a-SiO2 in the dried state (surface concentration of free OH: 1.4/nm²) with Si sites that are strained and exposed, reaction Ru(tmm)(CO)3 → Ru(tmm)(CO)2* + CO (Ru(tmm)(CO)3 = tricarbonyl(trimethylenemethane)ruthenium), 1.45 nm² supercell, gas pressure 10 Pa by transition-state theory on r²SCAN+rVV10 (remark: this method missed its lab check on sticking probabilities; a lower path may exist; one patch of a glass that a learned potential made; the slab has a lower form; with estimated vibrations) => log10 of the net rate per site in s⁻¹ at 150 °C, ignoring competing reactions -15.1, log10 of the net rate per site in s⁻¹ at 250 °C, ignoring competing reactions -12.4, log10 of the net rate per site in s⁻¹ at 350 °C, ignoring competing reactions -10.5, log10 of the net rate per site in s⁻¹ at 450 °C, ignoring competing reactions -9.2